| Compound | Symmetry | Functional | Heat of formation [eV atom⁻¹] |
|---|---|---|---|
| Cu₂Rh | No. 164 | optB88-vdW | 0.04 |